Formula & Symmetry & Functional & Result & observed \\
\hline
Cr1 Cu1 Li2 O4 & Imma & r2SCAN meta-GGA & ρ 4.65 g/cm³; energy above the lowest-energy combination of other phases 46 meV atom⁻¹; cohesive energy (E$_{coh}$) 4.59 eV atom⁻¹; density of states at the Fermi level 0.06 per eV per atom & - \\
Ge4 La3 Pt4 & Immm & r2SCAN meta-GGA & ρ 10.98 g/cm³; energy above the lowest-energy combination of other phases 143 meV atom⁻¹; cohesive energy (E$_{coh}$) 5.54 eV atom⁻¹; density of states at the Fermi level 0.42 per eV per atom & - \\
Li1 O4 Si1 Y1 & I$\bar{4}$ & r2SCAN meta-GGA & ρ 4.09 g/cm³; cohesive energy (E$_{coh}$) 6.27 eV atom⁻¹ & - \\
LaZrZn7 & R-3m & r2SCAN meta-GGA & ρ 7.32 g/cm³; energy above the lowest-energy combination of other phases 7 meV atom⁻¹; cohesive energy (E$_{coh}$) 2.56 eV atom⁻¹; density of states at the Fermi level 0.40 per eV per atom & - \\
rubidium peroxide (Rb$_{2}$O$_{2}$) & I4$_{1}$/amd & r2SCAN meta-GGA & ρ 3.02 g/cm³; energy above the lowest-energy combination of other phases 131 meV atom⁻¹; cohesive energy (E$_{coh}$) 2.79 eV atom⁻¹ & Rb2O2 (orthorhombic, Immm): density 3.8 g/cm³ (298 K) \\
Chevrel-type NaMo$_{6}$S$_{8}$ & - & r2SCAN meta-GGA & ρ 5.10 g/cm³; energy above the lowest-energy combination of other phases 6 meV atom⁻¹; cohesive energy (E$_{coh}$) 4.77 eV atom⁻¹; density of states at the Fermi level 0.56 per eV per atom & - \\
Ir1 Si1 V1 & Pnma & r2SCAN meta-GGA & ρ 10.69 g/cm³; cohesive energy (E$_{coh}$) 6.29 eV atom⁻¹; density of states at the Fermi level 0.066 per eV per atom & - \\
Se4S5 & C2 & r2SCAN+rVV10 & ρ 3.42 g/cm³; energy above the lowest-energy combination of other phases 41 meV atom⁻¹; cohesive energy (E$_{coh}$) 2.87 eV atom⁻¹ & - \\
Ca2Y2P3 & R-3m & r2SCAN+rVV10 & ρ 3.03 g/cm³; energy above the lowest-energy combination of other phases 71 meV atom⁻¹; cohesive energy (E$_{coh}$) 4.89 eV atom⁻¹; density of states at the Fermi level 0.19 per eV per atom & - \\
cobalt carbodiimide (CoCN$_{2}$) & P6$_{3}$/mmc & r2SCAN meta-GGA & ρ 4.05 g/cm³; energy above the lowest-energy combination of other phases 108 meV atom⁻¹; cohesive energy (E$_{coh}$) 5.38 eV atom⁻¹ & - \\
potassium trisulfide (K$_{2}$S$_{3}$) & Cmc2$_{1}$ & r2SCAN+rVV10 & ρ 2.20 g/cm³; energy above the lowest-energy combination of other phases -34 meV atom⁻¹; cohesive energy (E$_{coh}$) 3.19 eV atom⁻¹ & density 2.102 g/cm³ \\
Na1 Nb1 O2 & P$\bar{6}$m2 & r2SCAN meta-GGA & ρ 5.60 g/cm³; energy above the lowest-energy combination of other phases 14 meV atom⁻¹; cohesive energy (E$_{coh}$) 5.75 eV atom⁻¹ & - \\
Li1 Lu5 Se8 & Cm & r2SCAN+rVV10 & ρ 7.12 g/cm³; cohesive energy (E$_{coh}$) 5.30 eV atom⁻¹ & - \\
Mn1 O2 Tl1 & C2/m & r2SCAN+U+rVV10 & ρ 8.91 g/cm³; energy above the lowest-energy combination of other phases 70 meV atom⁻¹ & - \\
lead metatantalate (PbTa$_{2}$O$_{6}$) & C2/c & DFT (PBE) & ρ 9.00 g/cm³; energy above the lowest-energy combination of other phases 16 meV atom⁻¹; cohesive energy (E$_{coh}$) 6.73 eV atom⁻¹ & - \\
Ba2 Mo1 O6 Sr1 & R3 & r2SCAN meta-GGA & ρ 5.50 g/cm³; energy above the lowest-energy combination of other phases 99 meV atom⁻¹; cohesive energy (E$_{coh}$) 5.62 eV atom⁻¹ & - \\